{"compound": "monoclinic gallium oxide", "system": "Mo(Ga) defect, on Ga bonded to 6 O at 2.00 Å on average, magnetization 0 μB per cell at charge +3 and 1 μB per cell at charge +2, not the lowest-energy form at charge +3", "method": "DD-r2SCAN", "remark": "such values missed their lab check", "vertical emission energy if radiative (electron capture at charge +3) [eV]": 2.72, "vertical photoionization energy (electron release from charge +2) [eV]": 5.07}
{"compound": "Ga interstitial in a-La2O3", "system": "charge q = +1, E_F − E_VBM = E_g/2, mean of the per-cell minimum-energy sites", "method": "DD-PBE0 on r2SCAN geometries", "remark": "not checked against measurements; a learned potential made the glass; the glass settled further in some cells; charge or spin leaves the guest in some cells; this method may prefer other sites", "solution energy (against a free Ga atom) [eV]": -2.97}
{"compound": "HfO2 (hafnium oxide)", "space_group": "P4_2/nmc, No. 137", "system": "Se(O) defect", "method": "DD-RSH-CAM", "remark": "this charge state isn't settled", "distance from the Se atom to its nearest neighbour, Hf (charge -2) [Å]": 2.51, "displacement of the Se atom from the lattice site (charge -2) [Å]": 0.35, "distance from the Se atom to its nearest neighbour, Hf (charge -3) [Å]": 2.53, "displacement of the Se atom from the lattice site (charge -3) [Å]": 0.35}
{"compound": "NH2- and NH-covered beta-phase Si3N4(0001) (6.0 and 6.0 per nm², respectively)", "system": "C atom (in a molecule with no bond to the surface; bonded to H and 2 C; one of 5 alike) of intact adsorbed SiPh(OMe)3, surface concentration Γ = 0.67 nm⁻²", "method": "r2SCAN ΔSCF on r2SCAN+rVV10 geometries", "remark": "not checked against measurements; less sure, as electrons probably drifted into a level that the hole pulls down", "core-level C 1s binding-energy shift (relative to C bonded to H and 2 C in gaseous SiPh(OMe)3, a mean over 5 such atoms) [eV]": -0.74, "final-state (screening) part of the C 1s shift (relative to C bonded to H and 2 C in gaseous SiPh(OMe)3, a mean over 5 such atoms) [eV]": -0.76}
{"compound": "gaseous CuCp(PF3)", "system": "name: (cyclopentadienyl)(trifluorophosphine)copper", "method": "G0W0@ωB97X-D3(BJ)//ωB97X-D3(BJ)", "remark": "not checked against measurements", "binding energy of occupied level 1 (counted from the highest, with levels of like energy grouped) [eV]": 8.1, "binding energy of occupied level 2 (counted from the highest, with levels of like energy grouped) [eV]": 10.2, "binding energy of occupied level 3 (counted from the highest, with levels of like energy grouped) [eV]": 10.6, "binding energy of occupied level 4 (counted from the highest, with levels of like energy grouped) [eV]": 11.1, "binding energy of occupied level 5 (counted from the highest, with levels of like energy grouped) [eV]": 12.9, "binding energy of occupied level 6 (counted from the highest, with levels of like energy grouped) [eV]": 12.9}
{"compound": "first intermediate in the aqueous cleavage of the Sn-O bond of Sn(OH)3-OSn(OH)2CH3 (a cluster model of a tin-oxo resist) by HF2⁻", "system": "3 further explicit waters, etchant at 1 mol/L, a path on which the metal first binds the new group; at this point: with the bond whole and a new group other than water on the metal", "method": "B3LYP-D4/C-PCM", "Sn-O distance (bond to the leaving group) [Å]": 2.184, "Sn-F distance (new bond) [Å]": 2.045, "angle between the new bond and the bond to the leaving group [degrees]": 86}
{"compound": "Cu", "space_group": "Fm-3m", "system": "Br trapped at a vacancy, vacancies in equilibrium, under 1 bar each of HBr and H2, if no compound forms", "method": "r2SCAN meta-GGA", "remark": "not checked against measurements", "log10 of the solubility in Br atoms per host atom (100 °C)": -41.9, "log10 of the solubility in Br atoms per host atom (400 °C)": -25.2, "log10 of the solubility in Br atoms per host atom (800 °C)": -17.4}
{"compound": "HfO2/SiO2 bilayer on (110) silicon", "system": "Hf atom (bonded to 5 O at 1.98 to 2.15 Å; 2.0 Å from the defect's centre; 0.2 Å into the amorphous SiO2 from the SiO2/HfO2 interface nearest the channel's upper face) at an O vacancy (charge 0; 1.5 Å into the amorphous HfO2 from the SiO2/HfO2 interface nearest the channel's upper face) in a stack", "method": "PBEsol ΔSCF on HSE06 geometries", "remark": "atoms' shifts narrowly missed their lab check; one small model of the interface; a final state kept from drawing electrons into an empty level; the frozen core made Hf's shifts 21% too large in test molecules; includes this model's interface dipole", "core-level Hf 4f binding-energy shift (relative to the mean line inside the amorphous HfO2 without the defect) [eV]": 0.06, "initial-state part of the Hf 4f shift (relative to the mean line inside the amorphous HfO2 without the defect) [eV]": 0.31, "final-state (screening) part of the Hf 4f shift (relative to the mean line inside the amorphous HfO2 without the defect) [eV]": -0.25}
{"compound": "diffusion of the pair of substitutional Cl and a vacancy on Ni sites in bulk MnP-type NiSi", "method": "r2SCAN meta-GGA", "remark": "not checked against measurements; the defect's lowest form includes an antisite, and might come apart", "migration barrier [eV]": 2.32}
{"compound": "ZnSe (zinc selenide)", "space_group": "F-43m, No. 216", "system": "As_Se at the Se core of the 30° Shockley partial dislocation, Burgers vector 1/6⟨112⟩ on the (111) glide plane, line ∥ ⟨110⟩, lowest core energy found, defect spacing 16.0 Å along the line", "method": "r2SCAN meta-GGA", "remark": "not checked against measurements", "transition level above the bulk valence band (0/-1, in the bulk) [eV]": 0.28}
{"compound": "gaseous BMe2(dmp)", "system": "name: (3-dimethylaminopropyl)dimethylborane", "method": "ωB97M-V without VV10//ωB97X-D3(BJ)", "dipole moment [D]": 4.09}
{"compound": "alpha-quartz SiO2", "space_group": "P3221", "system": "Hf on Si's site next to interstitial Li, charge 0, spin 1/2, about C2 symmetry, nucleus: Li with 4 O at 1.82 to 1.98 Å and 1 Si at 2.57 Å, part of the defect, 2.9 Å from the atom with the most spin", "method": "HSE06 hybrid DFT", "remark": "this charge is never the stable one", "isotropic ⁷Li hyperfine coupling a [MHz]": 9.69, "axial ⁷Li hyperfine coupling b (A∥ = a + 2b) [MHz]": 0.68, "quadrupole coupling eQVzz/h of ⁷Li [MHz]": -0.14, "net spin on the atom (in its Voronoi cell) [electrons]": 0.007, "net s spin on the atom (in its PAW sphere) [electrons]": 0.001}
{"compound": "Mo (molybdenum)", "space_group": "Im-3m, No. 229", "system": "ordered alloy formed by replacing 1 out of every 16 Mo atoms with Rh, charge-neutral Mo15Rh cell with Pm-3m symmetry, uniaxial tensile loading along [100], all other stress components relaxed to zero", "method": "r2SCAN meta-GGA", "true tensile stress (at 12.5% tensile strain) [GPa]": 25.0, "true tensile stress (at 13.8% tensile strain) [GPa]": 24.3, "true tensile stress (at 15% tensile strain) [GPa]": 23.6}
{"compound": "polar tetragonal (P4mm) BaTiO3(001) slab between the (001) faces of two short-circuited platinum electrodes", "system": "17 cation planes, terminated in BaO, fcc platinum electrodes lattice-matched to the film, ideally abrupt single domain, all top-interface outermost cations Pb-substituted, polarization directed away from the top interface, numbering from the interface P points away from", "method": "r2SCAN+rVV10", "remark": "not checked against measurements", "density of states at the Fermi level in cation plane 1 [per eV per cation]": 0.072, "density of states at the Fermi level in cation plane 2 [per eV per cation]": 0.045, "density of states at the Fermi level in cation plane 3 [per eV per cation]": 0.0015, "density of states at the Fermi level in cation plane 4 [per eV per cation]": 0.0022, "density of states at the Fermi level in cation plane 5 [per eV per cation]": 3.4e-05, "density of states at the Fermi level in cation plane 6 [per eV per cation]": 0.00015}
{"compound": "rocksalt-structured MgO/ZnO superlattice with (111) interfaces", "system": "repeat unit of 2 + 2 cation layers, cell fully relaxed in R-3m, pseudocubic a, b, c from shortest to longest, fixed-cell monodomain response at 0 K", "method": "r2SCAN+rVV10 with PBEsol's Born charges and ε∞", "remark": "not checked against measurements; r2SCAN+rVV10 misses the rise in permittivity seen in real (Be,Mg)O films", "mean static permittivity": 14.8, "static permittivity normal to the layers": 13.4, "static permittivity along a": 14.8, "static permittivity along b": 14.8, "static permittivity along c": 14.8}
{"compound": "HfF4(-111)", "system": "reaction Hf* + 4 F* + 4 HCl(g) → Hf vacancy + HfCl4(g) + 4 HF(g) at a top Hf atom (originally bonded to 6 F), 1.78 nm² surface cell", "method": "r2SCAN+rVV10", "remark": "this method missed its lab check on which materials etch", "overall reaction energy per atom removed [eV]": 3.72}
{"compound": "a-GaZnO (Ga:Zn = 2:1)", "system": "O atom (neighbours Ga at 1.88 Å (which has 4 O), Ga at 1.93 Å (5 O), Zn at 1.94 Å (4 O)), undefected host, quenched structure no. 6, broadening width 1 eV, energies corrected to reproduce the experimental peak in ZnO", "method": "r2SCAN with a full core hole", "remark": "such values missed their lab check; a learned potential made the glass", "onset of the O K-edge absorption (where the cross-section reaches 0.25 Mb) [eV]": 532.44, "centroid of the O K-edge absorption (over 528 to 548 eV) [eV]": 538.61, "peak energy of the O K-edge absorption (1st of 3 peaks) [eV]": 534.0, "peak energy of the O K-edge absorption (2nd of 3 peaks) [eV]": 536.8, "peak energy of the O K-edge absorption (3rd of 3 peaks) [eV]": 540.2}
{"compound": "first transition state for breaking the Ti-O bond between Ti(OH)3 and OTi(OH)3 (TiO2 cluster model) by HF2⁻ in the presence of NH4⁺ in water", "system": "3 further explicit waters, etchant at 1 mol/L, its parts already together, a path on which the metal first binds the new group; at this point: Ti-F forms and H transfer", "method": "ωB97M-V/SMD//B3LYP-D4", "Ti-O Wiberg bond order (bond to the leaving group)": 1.13, "intrinsic atomic orbital charge on the central Ti [e]": 1.48, "intrinsic atomic orbital charge on the leaving O [e]": -0.74, "Ti-F Wiberg bond order (forming bond)": 0.11}
{"compound": "GaP (gallium phosphide)", "system": "Ga(P) defect, charge -1, spin 1/2, about Cs symmetry, nucleus: Ga with 3 P at 2.35 to 2.37 Å and 1 Ga at 2.52 Å, 2.52 Å from the atom with the most spin", "method": "DD-PBE0 on HSE06 geometries", "remark": "the isotropic part lacks core polarization", "isotropic ⁶⁹Ga hyperfine coupling a [MHz]": 567, "axial ⁶⁹Ga hyperfine coupling b (A∥ = a + 2b) [MHz]": 71.9}
{"compound": "lanthanum and niobium co-doped tetragonal-phase HfO2 (P42/nmc), at 6.25% and 6.25% of cation sites, respectively", "system": "coherent with the (001) plane of the polar phase at 0% biaxial strain, in its own most stable orientation, one SQS supercell (Hf28La2Nb2O64)", "method": "r2SCAN+rVV10", "remark": "the tetragonal cell is distorted, and is tetragonal only on average", "mean in-plane stress (positive if tensile) [GPa]": -0.3}
{"compound": "bare amorphous InGaZnO4", "system": "C atom (bonded to 3 H and N; one of 8 alike) of intact adsorbed Ti(NMe2)4, coverage 0.86 per nm²", "method": "r2SCAN ΔSCF on r2SCAN+rVV10 geometries", "remark": "not checked against measurements; one small patch, and a learned potential made the glass; at best metastable, as a reacted form is lower", "core-level C 1s binding-energy shift (relative to C bonded to 3 H and N in gaseous Ti(NMe2)4, a mean over 8 such atoms) [eV]": 0.34, "initial-state part of the C 1s shift (relative to C bonded to 3 H and N in gaseous Ti(NMe2)4, a mean over 8 such atoms) [eV]": 1.42, "final-state (screening) part of the C 1s shift (relative to C bonded to 3 H and N in gaseous Ti(NMe2)4, a mean over 8 such atoms) [eV]": -1.08}
{"compound": "clean Ge(100)-p(2×2) with buckled dimers", "system": "one impact of a neutral 25 eV Ar atom, normal incidence, impact parameter 0.78 Å to Ge (3.0 Å below the top) and 1.28 Å to another Ge (4.4 Å below the top), slab at 0 K", "method": "r2SCAN molecular dynamics", "remark": "not checked against measurements; not converged with the k-mesh; one trajectory, not a mean", "number of the slab's bonds left broken (between the atoms that remain, after relaxing)": 2, "number of new bonds in the slab (between the atoms that remain, after relaxing)": 3}
{"compound": "N_O + F near the interface of amorphous HfO2 on amorphous In2O3", "system": "depth in a-In2O3 = 2.3 Å, relative to interface 1", "method": "HSE06 hybrid DFT", "remark": "one site in one model; shallow levels aren't counted; includes a wider rearrangement of the stack", "stable charge with the Fermi level at the VBM of amorphous In2O3 [e]": 6, "stable charge with the Fermi level at the CBM of amorphous In2O3 [e]": 3}
{"compound": "initially bare GaAs(110), after adsorbing 17.7 O per nm²", "system": "1.35 nm² cell", "method": "r2SCAN+rVV10", "remark": "a rebuilt layer, which a real surface needn't reach; this method missed its lab check on level shifts", "shift of the vacuum level from the unmodified surface (against the potential deep in the slab) [eV]": 0.24}
{"compound": "a-InZnO (In:Zn = 2:1)", "system": "O atom (bonded to 4 In; 3.45 Å from the defect) at interstitial H (charge -1; as a hydroxyl; nearest metals Zn at 2.5 Å, In at 2.6 Å, In at 2.6 Å, Zn at 2.7 Å and In at 2.9 Å)", "method": "LAK on r2SCAN geometries", "remark": "such values missed their lab check; a learned potential made the glass; it may ionize in a larger cell; metals trap two of the electrons, and in HSE06 such forms are almost never as stable as charge +1; includes a lasting rearrangement of the glass; the sign means little, as η is near 1", "quadrupole coupling C_Q of ¹⁷O [MHz]": -1.36}
{"compound": "clean (111) surface of iridium", "system": "band of the umbrella of CH3 bonded to Si (3 modes per cell) at the reacting site before the step SiMe3* → SiMe2* + Me* (earlier: SiMe3(NMe2) dissociates at its bond to NMe2), cell area 1.0 nm²", "method": "DFT (PBEsol)", "remark": "not checked against measurements", "infrared intensity (per cell, field normal to the surface) [km/mol]": 3.6}
{"compound": "one Cd atom on suspended single-layer 1T-SnS2 with a closest-spaced pair of V_S, one per face", "method": "r2SCAN+rVV10", "remark": "this method missed its lab check", "binding energy (at its deepest site, against the free atom, positive if bound) [eV]": 0.79, "energy relative to the free atom (at the transition state for passing through) [eV]": -0.04, "energy relative to bulk Cd (at its deepest site) [eV]": 0.54, "energy relative to bulk Cd (at the transition state for passing through) [eV]": 1.29, "energy relative to an adatom on the pristine sheet (at its deepest site) [eV]": -0.52, "energy relative to an adatom on the pristine sheet (at the transition state for passing through) [eV]": 0.23}
{"compound": "non-crystalline In–Ga–Zn oxide with [In]:[Ga]:[Zn] = 10:1:1", "system": "In atom (bonded to 5 O; to 6 O without the defect; 2.82 Å from the defect) at interstitial H (charge +1; as a hydroxyl; nearest metals Zn at 2.5 Å, In at 2.8 Å, In at 2.9 Å, In at 3.0 Å and In at 3.0 Å)", "method": "HSE06 on r2SCAN geometries", "remark": "such values missed their lab check, which had only other elements; a learned potential made the glass; the structure isn't a minimum in HSE06; includes a lasting rearrangement of the glass", "quadrupole coupling C_Q of ¹¹⁵In [MHz]": 283}
{"compound": "Ru (ruthenium)", "space_group": "P6_3/mmc, No. 194", "system": "Cu randomly substituted for Ru, concentration of 6.2 per 100 host sites", "method": "DFT (PBEsol)", "density of states at the Fermi level [states/(eV atom)]": 0.83}
{"compound": "NiSi2 (nickel disilicide)", "space_group": "Fm-3m, No. 225", "system": "Cl randomly substituted for Si, c = 5.8/100 per lattice site, or 9% relative to Si sites only", "method": "DFT (PBEsol)", "remark": "many defects may have changed form on relaxing", "density of states at the Fermi level [states/(eV atom)]": 0.29}
{"compound": "RuSi", "space_group": "Pm-3m", "system": "under a constant hydrostatic tension of 2 GPa, in tension along [100], other stresses relaxed, stress and strain counted from the hydrostatic state", "method": "RPBE", "true tensile stress (at 1% tensile strain) [GPa]": 4.01, "true tensile stress (at 2.5% tensile strain) [GPa]": 9.54, "true tensile stress (at 5% tensile strain) [GPa]": 17.7, "true tensile stress (at 7.5% tensile strain) [GPa]": 23.3}
{"compound": "surface reaction Si2Cl6(ads) → 2 SiCl3(ads) on Si-terminated CoSi2(111) with 3.6 CO per nm² coadsorbed", "system": "surface cell area 1.12 nm²", "method": "harmonic transition-state theory on RPBE//rev-vdW-DF2", "remark": "only an estimate, as no saddle converged; may be too fast, as any rise to the separated fragments isn't counted; the reactant is unbound in this method, so this means little", "log10 of the forward rate constant in s⁻¹ (200 °C)": -10.8, "log10 of the forward rate constant in s⁻¹ (300 °C)": -6.8, "log10 of the forward rate constant in s⁻¹ (400 °C)": -3.9}